Computed values

* Se2S (space group P21), neutral S-on-Se antisite (site 1 of 2), 48-atom cell, S-rich: DFT (LDA) (remark: doubtful: it includes the strain energy of another functional's geometry) formation enthalpy -0.24 eV
* In2AlAs3 (space group P63mc), (10-10) face, 3.6 Å film: HLE17 EA 4.36 eV
* SrPtPd2As (space group C2/m): BLYP density of states within about 0.4 eV of the Fermi energy 0.467 states/eV per atom
* ScHf3Zn8 (space group P3m1): DFT-r2SCAN density of states within about 0.4 eV of the Fermi energy 0.802 states/eV per atom
* barium disilicide (BaSi2) (space group P4332), (001) face, 15.0 Å film: DFT-r2SCAN surface energy 0.79 J/m²
* Zn2Cr3AlSe8 (space group R-3m), neutral zinc monovacancy, 28-atom cell: DFT-PBEsol (remark: doubtful: the moment doesn't fit the electron count, so bands are partly filled on this k-mesh) calculated largest energy gap near the Fermi level 0.233 eV, calculated HOMO-LUMO energy gap ΔE_HL 0.000 eV
* HfV2P (space group Cmcm): DFT-PBEsol density of states within about 0.4 eV of the Fermi energy 0.579 states/eV per atom
* Sc3Ga4Ge2 (space group P-62m), (10-10) surface, 17.8 Å film: PET-MAD-S 1.6 (machine-learned potential) surface energy 0.92 J/m²
* TaNb2Ge2 (space group P4/mbm): DFT-HSE06 density of states within about 0.2 eV of the Fermi energy 0.436 states/eV per atom
* Cu8Al3 (space group C2/m), (100) surface, 11.9 Å film: PET-OMat-S (machine-learned potential) surface energy 1.68 J/m²
* Hf2ZrS5Te (space group P1): CAM-B3LYP (remark: doubtful: it includes the strain energy of another functional's geometry) energy of mixing ΔE_mix (reference states: Hf3S5Te and Zr3S5Te, both in space group R3) 0.261 meV/atom
* nickel diantimonide (NiSb2) (space group Pa-3): SevenNet-0 (machine-learned potential) longitudinal acoustic velocity (polycrystalline average) 3.848 km s⁻¹, polycrystalline transverse sound velocity 1.472 km s⁻¹, elastic Debye temperature θ_D 180.0 K
* CaZn3Al (space group I4mm), (100) surface, 6.2 Å film: DFT-r2SCAN work function 3.73 eV
* MnAuZn2 (space group I-4m2), (100) face, 6.0 Å film: DFT-HSE06 calculated E_gap 0.00 eV
* RuRh2Al3 (space group P4/mmm), neutral antisite ruthenium on the aluminum sublattice (14-fold site), 24-atom cell, from the pure elements: PET-OMAD-S (machine-learned potential) formation enthalpy 2.87 eV
* Rb2AuCl (space group R-3m), (10-10) face, 6.8 Å film: DFT-PBEsol VBM depth below vacuum 4.27 eV
* La3Co2Ge4 (space group C2/m), bismuth atom occupying a germanium lattice site (3-fold site), 1 in 12: DFT-HSE06 (remark: doubtful: it includes the strain energy of another functional's geometry) substitution energy E_sub 0.77 eV
* Na2AgSbBr6 (space group R3), neutral bromine monovacancy (site 2 of 2), 30-atom cell, from the pure elements: SevenNet-l3i5 (machine-learned potential) formation enthalpy 1.43 eV
* PtNiCu2Al6 (space group Cm), (010) face, 4.1 Å film: DFT-HSE06 work function 4.65 eV
* LaGa3 (space group C2/m), (001) surface, 13.9 Å film: DFT (LDA) (remark: doubtful: it includes the strain energy of another functional's geometry) surface energy 1.20 J/m²
* Mg5Sc3 (space group Cmmm): DFT-HSE06 density of states within about 0.4 eV of the Fermi energy 0.624 states/eV per atom
* Cu2HgSiS2Se2 (space group Fmm2), (110) surface, 8.3 Å film: DFT-HSE06 VBM depth below vacuum 6.09 eV
* Hg4S3Se (space group P3m1), neutral antisite sulfur on the selenium sublattice (site 2 of 2), 48-atom cell, from the pure elements: PET-OMat-S+D3(BJ) (machine-learned potential) formation enthalpy -0.13 eV
* Hf2NbSnS8 (space group P2/m), 2D form, 1 layer: PBEsol+DMFT maximum long-time d-shell magnetic moment in the paramagnetic phase 0.250 μ_B, maximum instantaneous local moment of a d shell 1.671 μ_B, mass enhancement factor 1.131